First-principles data

* AlRuC in P21/m, #11: DFT (r2SCAN) ΔE_f 0.32 eV atom⁻¹
* BiInSb2S3Te3 in Cm, #8, Cm ordering, 100% unlike pairs: DFT (LDA) (remark: doubtful: it includes the strain energy of another functional's geometry) ΔE_f -0.26 eV atom⁻¹
* USi2 in Cmmm, #65: hybrid DFT (HSE06) (remark: doubtful: it includes the strain energy of another functional's geometry) ΔE_f -0.25 eV atom⁻¹; vs measured: USi2 (phase not stated): formation enthalpy -31.1 kcal/mol (298 K)
* Cu2Ni in Cmcm, #63: DFT (r2SCAN) ΔE_f 0.05 eV atom⁻¹
* Bi2NiPdLa2 in P-6m2, #187: AM05 ΔE_f -0.75 eV atom⁻¹
* GaZn3Sr4 in Pmm2, #25: rVV10 (remark: doubtful: it includes the strain energy of another functional's geometry) ΔE_f -0.27 eV atom⁻¹
* NiNa2H4 in I4/mmm, #139: PET-OMat-S (machine-learned potential) ΔE_f -0.19 eV atom⁻¹
* ZrTa2C in Cmmm: SCAN (remark: doubtful: it includes the strain energy of another functional's geometry) ΔE_f -0.48 eV atom⁻¹
* VNi2AuS4 in P-42m, #111: hybrid DFT (HSE06) (remark: doubtful: it includes the strain energy of another functional's geometry) ΔE_f -0.66 eV atom⁻¹
* Co2C in P-31m: RPA@r2SCAN ΔE_f 0.28 eV atom⁻¹; vs measured: Co2C (Pnnm): formation enthalpy 16.72 kJ/mol (298 K)
* Zr2Co2Sn in P4/mbm: DFT (r2SCAN) ΔE_f -0.36 eV atom⁻¹
* Mo5Nb4Ti in P4/mmm, #123: DFT-PBEsol ΔE_f -0.11 eV atom⁻¹
* Mo8Ru in I4/mmm: RPA@r2SCAN ΔE_f 0.07 eV atom⁻¹
* Mg2Cd3STe4 in Cm, #8: DFT-PBEsol ΔE_f -0.61 eV atom⁻¹
* Sn2Si4C3Ge3 in Pmm2, #25: DFT (r2SCAN) ΔE_f 0.34 eV atom⁻¹
* ScYCSe in P63mc, #186: OFR2 ΔE_f -1.34 eV atom⁻¹